Computed values

intermetallic OsAl [Pm3̄m], free-standing [100] NW (diameter 0.83 nm), 12 atoms per unit cell, composition Al₆Os₆
functional: r2SCAN
remark: not checked against measurements; magnetic here, unlike the bulk, perhaps spuriously
formation energy per atom relative to the parent bulk crystal at 0 K: 1.189 eV atom⁻¹
(E − E_bulk)/A at 0 K (A the nominal surface area): 2.93 J/m2

intermetallic Os₂Al₃ [I4/mmm], unsupported 0.36-nm-thick nanosheet with (101) faces, made, atomic layers: 6, termination: Al on both faces, as-cut spacing to next Al layer: 0.59 Å
functional: PBEsol on rescaled r²SCAN geometries
remark: not checked against measurements
per-atom excess energy E_exc vs. bulk (0 K, extra atoms vs. Al metal): 0.826 eV atom⁻¹
excess energy normalised by nominal surface area (T = 0 K, extra atoms referred to aluminum metal): 1.76 J/m2

TiSi₂ (titanium disilicide) [Cmcm], free-standing [001] NW (diameter 0.78 nm), 12 atoms per unit cell, composition Ti₄Si₈
functional: RPBE on rescaled r²SCAN geometries
remark: not checked against measurements
formation energy per atom relative to the parent bulk crystal at 0 K: 0.833 eV atom⁻¹
(E − E_bulk)/A at 0 K (A the nominal surface area): 1.80 J/m2

W₂N (ditungsten nitride) [I4₁/amd], free-standing [100] NW (diameter 0.8 nm), 18 atoms per unit cell, composition W₁₂N₆
functional: RPBE on rescaled r²SCAN geometries
remark: not checked against measurements; partly reconstructed from the ideal cut
formation energy per atom relative to the parent bulk crystal at 0 K: 0.739 eV atom⁻¹
(E − E_bulk)/A at 0 K (A the nominal surface area): 1.93 J/m2

Cu2Al3 [P-3m1], free-standing 1.16 nm diameter [2-1-10] nanowire, 30 atoms per repeat, as Al18Cu12
functional: PBEsol on rescaled r²SCAN geometries
remark: not checked against measurements
formation energy per atom relative to the parent bulk crystal at 0 K: 0.502 eV atom⁻¹
(E − E_bulk)/A at 0 K (A the nominal surface area): 1.61 J/m2

VSi2 [P6222], free-standing 0.82 nm diameter [0001] nanowire, 27 atoms per repeat, as V9Si18
functional: RPBE on rescaled r²SCAN geometries
remark: not checked against measurements
formation energy per atom relative to the parent bulk crystal at 0 K: 0.760 eV atom⁻¹
(E − E_bulk)/A at 0 K (A the nominal surface area): 1.96 J/m2

Mo₂N (dimolybdenum nitride) [I4₁/amd], unsupported 1.12-nm-thick nanosheet with (101) faces, made, 18 atomic layers, Mo termination on both faces, as-cut d12 = 0.94 Å to the mixed Mo/N subsurface layer
functional: RPBE on rescaled r²SCAN geometries
remark: not checked against measurements
formation energy per atom relative to the parent bulk crystal at 0 K: 0.328 eV atom⁻¹
(E − E_bulk)/A at 0 K (A the nominal surface area): 2.44 J/m2

intermetallic Pd₂Al₃ [P3̄m1], unsupported 1.17-nm-thick nanosheet with (101̄0) faces, made, 10 atomic planes thick, aluminum outermost on each side
functional: RPBE on rescaled r²SCAN geometries
remark: not checked against measurements
per-atom excess energy E_exc vs. bulk (0 K, extra atoms vs. Al metal): 0.212 eV atom⁻¹
excess energy normalised by nominal surface area (T = 0 K, extra atoms referred to aluminum metal): 1.21 J/m2

HfN (hafnium nitride) [Fm3̄m], unsupported 2.99-nm-thick nanosheet with (111) faces, made, 23 atomic planes thick, hafnium outermost on each side
functional: r2SCAN
remark: not checked against measurements
per-atom excess energy E_exc vs. bulk (0 K, extra atoms vs. Hf metal): 0.098 eV atom⁻¹
excess energy normalised by nominal surface area (T = 0 K, extra atoms referred to hafnium metal): 2.05 J/m2

intermetallic Al₂Sc [Fd3̄m], free-standing [110] NW (diameter 0.62 nm), 9 atoms per unit cell, composition Al₆Sc₃
functional: RPBE on rescaled r²SCAN geometries
remark: not checked against measurements
formation energy per atom relative to the parent bulk crystal at 0 K: 1.053 eV atom⁻¹
(E − E_bulk)/A at 0 K (A the nominal surface area): 1.42 J/m2

Ru2Al3 [I4/mmm], free-standing 0.36 nm thick (101) film, 6 atomic layers, both faces Al-terminated and cut 0.58 Å above the next Al layer
functional: RPBE on rescaled r²SCAN geometries
remark: not checked against measurements; partly reconstructed from the ideal cut
per-atom excess energy E_exc vs. bulk (0 K, extra atoms vs. Al metal): 0.711 eV atom⁻¹
excess energy normalised by nominal surface area (T = 0 K, extra atoms referred to aluminum metal): 1.48 J/m2

Ta₂Si (ditantalum silicide) [I4/mcm], unsupported 1.76-nm-thick nanosheet with (101) faces, made, 27 atomic layers, Ta termination top and bottom, bulk-truncated d12(Ta–Si) = 0.34 Å
functional: PBEsol on rescaled r²SCAN geometries
remark: not checked against measurements
formation energy per atom relative to the parent bulk crystal at 0 K: 0.322 eV atom⁻¹
(E − E_bulk)/A at 0 K (A the nominal surface area): 2.85 J/m2

Al₃Zr (zirconium trialuminide) [I4/mmm], free-standing [110] NW (diameter 0.96 nm), D023, Al₁₈Zr₆ per 24-atom repeat
functional: RPBE on rescaled r²SCAN geometries
remark: not checked against measurements
formation energy per atom relative to the parent bulk crystal at 0 K: 0.684 eV atom⁻¹
(E − E_bulk)/A at 0 K (A the nominal surface area): 1.50 J/m2

Nb3Al [Pm-3n], free-standing 1.76 nm thick (100) film, 13 atomic layers, both faces Al/Nb-terminated
functional: r2SCAN
remark: not checked against measurements; magnetic here, unlike the bulk, perhaps spuriously
per-atom excess energy E_exc vs. bulk (0 K, extra atoms vs. Al metal): 0.244 eV atom⁻¹
excess energy normalised by nominal surface area (T = 0 K, extra atoms referred to aluminum metal): 1.95 J/m2

NbSi₂ (niobium disilicide) [P6₂22], unsupported 1.32-nm-thick nanosheet with (0001) faces, made, 6-layer slab
functional: r2SCAN
remark: not checked against measurements
formation energy per atom relative to the parent bulk crystal at 0 K: 0.330 eV atom⁻¹
(E − E_bulk)/A at 0 K (A the nominal surface area): 2.38 J/m2

Ta₂N (ditantalum nitride) [P3̄m1], unsupported 0.7-nm-thick nanosheet with (011̄1) faces, made, 9 atomic layers, Ta termination top and bottom, bulk-truncated d12(Ta–N) = 0.18 Å
functional: r2SCAN
remark: not checked against measurements
formation energy per atom relative to the parent bulk crystal at 0 K: 0.450 eV atom⁻¹
(E − E_bulk)/A at 0 K (A the nominal surface area): 1.89 J/m2

Mo₃Si (trimolybdenum silicide) [Pm3̄n], free-standing [110] NW (diameter 0.43 nm), 7 atoms per unit cell, composition Mo₅Si₂
functional: r2SCAN
remark: not checked against measurements; magnetic here, unlike the bulk, perhaps spuriously
energy per atom relative to the bulk crystal at 0 K (excess atoms referenced to diamond-structure Si): 2.450 eV atom⁻¹
nominal-area surface energy γ (0 K, excess atoms at the chemical potential of bulk Si in the diamond structure): 2.92 J/m2

Re [P63/mmc], free-standing 1.25 nm diameter [0001] nanowire, 37 atoms per repeat
functional: RPBE on rescaled r²SCAN geometries
remark: not checked against measurements
formation energy per atom relative to the parent bulk crystal at 0 K: 0.859 eV atom⁻¹
(E − E_bulk)/A at 0 K (A the nominal surface area): 2.87 J/m2

PtAl2 [Fm-3m], free-standing 0.94 nm diameter [100] nanowire, 24 atoms per repeat, as Al16Pt8
functional: r2SCAN
remark: not checked against measurements
formation energy per atom relative to the parent bulk crystal at 0 K: 0.753 eV atom⁻¹
(E − E_bulk)/A at 0 K (A the nominal surface area): 1.66 J/m2

TiN [Fm-3m], free-standing 1.26 nm diameter [111] nanowire, 96 atoms per repeat, as Ti48N48
functional: r2SCAN
remark: not checked against measurements; magnetic here, unlike the bulk, perhaps spuriously
formation energy per atom relative to the parent bulk crystal at 0 K: 0.567 eV atom⁻¹
(E − E_bulk)/A at 0 K (A the nominal surface area): 3.01 J/m2

Ir (iridium) [Fm3̄m], free-standing [110] NW (diameter 2.15 nm), 69 atoms in one repeat length
functional: r2SCAN
remark: not checked against measurements
formation energy per atom relative to the parent bulk crystal at 0 K: 0.484 eV atom⁻¹
(E − E_bulk)/A at 0 K (A the nominal surface area): 2.91 J/m2

WC (tungsten carbide) [P6̄m2], unsupported 3.06-nm-thick nanosheet with (112̄0) faces, made, 21-layer slab
functional: RPBE on rescaled r²SCAN geometries
remark: not checked against measurements
formation energy per atom relative to the parent bulk crystal at 0 K: 0.152 eV atom⁻¹
(E − E_bulk)/A at 0 K (A the nominal surface area): 3.51 J/m2

IrSi (iridium monosilicide) [Pnma], unsupported 1.25-nm-thick nanosheet with (101) faces, made, 18 atomic layers, Ir termination top and bottom, bulk-truncated d12(Ir–Si) = 0.21 Å
functional: PBEsol on rescaled r²SCAN geometries
remark: not checked against measurements
formation energy per atom relative to the parent bulk crystal at 0 K: 0.358 eV atom⁻¹
(E − E_bulk)/A at 0 K (A the nominal surface area): 2.54 J/m2